Simulation summary

zircon-type ZrSiO4, Y–H defect pair (Y_Zr–H_i), charge -1, spin 1/2, about C1 symmetry, nucleus: O with 1 Si at 1.61 Å and 2 Zr at 2.16 to 2.20 Å, 2.16 Å from the atom with the most spin; DD-PBE0 on HSE06 geometries (remark: this charge is never the stable one; the sign means little, as η is near 1); ¹⁷O nuclear quadrupole coupling e²Qq/h: -2.77 MHz
hafnium(IV) oxide (HfO2) (space group Pca21), Y–vacancy defect pair (Y_Hf–V_O), charge 0, spin 1/2, on the O site with 3 Hf at a mean 2.10 Å, about C1 symmetry, nucleus: O with 3 Hf at 2.07 to 2.16 Å and 1 Y at 3.01 Å, 4.76 Å from the atom with the most spin; HSE (remark: the electron may be partly the host's own; the sign means little, as η is near 1); ¹⁷O nuclear quadrupole coupling e²Qq/h: 1.33 MHz; quadrupole asymmetry parameter: 0.98
m-zirconium(IV) oxide, Mn incorporated on the Zr sublattice, charge +2, spin 1/2, about C1 symmetry, nucleus: O with 1 Mn at 1.84 Å and 2 Zr at 2.11 to 2.19 Å, 1.84 Å from the atom with the most spin; r²SCAN on HSE06 geometries (remark: the ground state is unsure; may be spin-contaminated); ¹⁷O nuclear quadrupole coupling e²Qq/h: -4.19 MHz; Voronoi spin population of the atom: 0.045 electrons
β-Ga2O3 (space group C2/m), Fe on Ga's site next to Zn on Ga's site, charge +2, spin 3, on the Ga site with 4 O at a mean 1.84 Å and the Ga site with 6 O at a mean 2.00 Å, about C1 symmetry, nucleus: O with 2 Ga at 1.90 to 2.03 Å and 1 Zn at 1.98 Å, 3.63 Å from the atom with the most spin; r²SCAN on HSE06 geometries (remark: the ground state is unsure); ¹⁷O nuclear quadrupole coupling e²Qq/h: -6.91 MHz; Voronoi spin population of the atom: 0.596 electrons
alpha-Al2O3 (space group R-3c), Y on Al's site next to Zn on Al's site, charge 0, spin 1/2, about C1 symmetry, nucleus: O with 4 Al at 1.86 to 2.00 Å, 2.48 Å from the atom with the most spin; HSE (remark: the sign means little, as η is near 1); ¹⁷O nuclear quadrupole coupling e²Qq/h: 1.33 MHz; quadrupole asymmetry parameter: 0.98
quartz (silicon(IV) oxide) (space group P3221), Mg–Mg defect pair (Mg_Si–Mg_Si), charge -1, spin 1/2, about C1 symmetry, nucleus: O with 1 Si at 1.56 Å and 1 Mg at 1.88 Å, 2.49 Å from the atom with the most spin; r²SCAN on HSE06 geometries; ¹⁷O nuclear quadrupole coupling e²Qq/h: -1.93 MHz; Voronoi spin population of the atom: 0.050 electrons
cassiterite (tin(IV) oxide), Cr incorporated on the Sn sublattice, charge +2, spin 1, about C2v symmetry, nucleus: O with 1 Cr at 1.67 Å and 2 Sn at 2.24 Å, 1.67 Å from the atom with the most spin; r²SCAN on HSE06 geometries; ¹⁷O nuclear quadrupole coupling e²Qq/h: -2.21 MHz; Voronoi spin population of the atom: -0.080 electrons
ordered Hf0.5Zr0.5O2 (space group Pc), Mg–Si defect pair (Mg_Hf–Si_Hf), polar orthorhombic phase, Hf and Zr in alternate (001) planes, charge -1, spin 1/2, about C1 symmetry, nucleus: O with 1 Si at 1.60 Å and 1 Zr at 2.20 Å, 2.72 Å from the atom with the most spin; r²SCAN on HSE06 geometries (remark: this charge is never the stable one); ¹⁷O nuclear quadrupole coupling e²Qq/h: -4.00 MHz; Voronoi spin population of the atom: 0.050 electrons
HfSiO4 (space group I41/amd), Ni on Hf's site, charge -1, spin 3/2, about Cs symmetry, nucleus: O with 1 Si at 1.62 Å, 1 Ni at 2.13 Å and 1 Hf at 2.21 Å, 2.13 Å from the atom with the most spin; r²SCAN on HSE06 geometries; ¹⁷O nuclear quadrupole coupling e²Qq/h: 3.50 MHz; Voronoi spin population of the atom: 0.057 electrons
magnesium monoxide (MgO), Na–Na defect pair (Na_Mg–Na_Mg), charge -1, spin 1/2, about C2v symmetry, nucleus: O with 4 Mg at 2.00 to 2.07 Å and 2 Na at 2.21 Å, 3.37 Å from the atom with the most spin; r²SCAN on HSE06 geometries (remark: HSE06, which gave the structure, may spread the hole too far); ¹⁷O nuclear quadrupole coupling e²Qq/h: -0.57 MHz; Voronoi spin population of the atom: 0.065 electrons
alpha-quartz GeO2 (space group P3121), Y on Ge's site, charge 0, spin 1/2, about C1 symmetry, nucleus: O with 1 Ge at 1.70 Å and 1 Y at 2.08 Å, 2.87 Å from the atom with the most spin; r²SCAN on HSE06 geometries (remark: a lower, rearranged state exists); ¹⁷O nuclear quadrupole coupling e²Qq/h: -5.35 MHz; Voronoi spin population of the atom: 0.090 electrons
hexagonal lanthanum sesquioxide (space group P-3m1), Ti incorporated on the La sublattice, charge +2, spin 1/2, about Cs symmetry, nucleus: O with 4 La at 2.37 to 2.44 Å, 2.96 Å from the atom with the most spin, mean of 2 alike; r²SCAN on HSE06 geometries; ¹⁷O nuclear quadrupole coupling e²Qq/h: -0.71 MHz; Voronoi spin population of the atom: 0.028 electrons